{"compound": "clean Ru(0001)", "system": "reaction Ru(chd)(CO)3 → C9H7O3Ru* + H* (by C-H scission; Ru(chd)(CO)3 = tricarbonyl(1,3-cyclohexadiene)ruthenium), 1.01 nm² cell", "method": "r²SCAN+rVV10", "remark": "not checked against measurements", "energy of the adsorbed products relative to the separated reactants [eV]": -3.67}
{"compound": "reaction of adsorbed SiH₄ with adsorbed Cl to give adsorbed SiH₃ and adsorbed HCl on Mo(110) pre-covered with 8.9 Cl atoms per nm²", "system": "1.12 nm² cell", "method": "RPBE//rev-vdW-DF2", "remark": "not checked against measurements; an adsorbed state may be short-lived; it may split as it lands; the layer rearranges into a higher form than its reference, and a lower one may exist", "reaction energy for separately adsorbed reactants and products [eV]": 0.84}
{"compound": "amorphous SiO2 with 4.1 OH per nm²", "system": "reaction O-H* + SiMe3(NEt2) → O-SiMe3* + HNEt2 (SiMe3(NEt2) = (diethylamino)trimethylsilane), 1.45 nm² cell", "method": "optB88-vdW//r²SCAN+rVV10", "remark": "not checked against measurements; one patch of a glass that a learned potential made; the reference surface relaxed to a lower form; the slab has a lower form", "energy of the adsorbed products relative to the separated reactants [eV]": -1.81, "ΔE_rxn (separated reactants → separated products) [eV]": -1.03, "byproduct desorption energy, E_des [eV]": 0.79}